First-principles data

PbMgO3 in R-3
functional: r2SCAN
high-frequency dielectric constant ε∞: 4.79
lowest optical phonon frequency ω_opt(Γ): 106 cm-1
highest Γ-point phonon frequency including LO–TO splitting: 600 cm-1

Ba6Sc2Ga4O15 in Cc
functional: r2SCAN
high-frequency dielectric constant ε∞: 3.91
lowest optical phonon frequency ω_opt(Γ): 31 cm-1
highest Γ-point phonon frequency including LO–TO splitting: 728 cm-1

zeta-Nb2O5
functional: HSE06
high-frequency dielectric constant ε∞: 5.08
lowest optical phonon frequency ω_opt(Γ): 101 cm-1
highest Γ-point phonon frequency including LO–TO splitting: 1006 cm-1

α-SrSiO3
functional: r2SCAN
high-frequency dielectric constant ε∞: 2.64
lowest optical phonon frequency ω_opt(Γ): 89 cm-1
highest Γ-point phonon frequency including LO–TO splitting: 1148 cm-1

HfZr3O8 in I-42m
functional: HSE06
high-frequency dielectric constant ε∞: 4.67
lowest optical phonon frequency ω_opt(Γ): 72 cm-1
highest Γ-point phonon frequency including LO–TO splitting: 750 cm-1

NiWO4 in P2/c
functional: HSE06, on the structure from r²SCAN+U
high-frequency dielectric constant ε∞: 4.94

Ba5Sc6O14 in Cmc21
functional: r2SCAN
high-frequency dielectric constant ε∞: 3.43
lowest optical phonon frequency ω_opt(Γ): 26 cm-1
highest Γ-point phonon frequency including LO–TO splitting: 745 cm-1

Ga2Si2O7 in P21/c
functional: r2SCAN
high-frequency dielectric constant ε∞: 3.04
lowest optical phonon frequency ω_opt(Γ): 101 cm-1
highest Γ-point phonon frequency including LO–TO splitting: 1235 cm-1

NiAsO3 in P-31m, no. 162
functional: HSE06, on the structure from r²SCAN+U
high-frequency dielectric constant ε∞: 3.89

ZrMo2O8 in P-3m1, no. 164
functional: r2SCAN
high-frequency dielectric constant ε∞: 3.89

AgCd2InS4 in Pmn21, no. 31
functional: r2SCAN
high-frequency dielectric constant ε∞: 5.84
lowest optical phonon frequency ω_opt(Γ): 34 cm-1
highest Γ-point phonon frequency including LO–TO splitting: 335 cm-1

Sr7CoTi6Ir2O24 in P1, no. 1
functional: HSE06
high-frequency dielectric constant ε∞: 5.66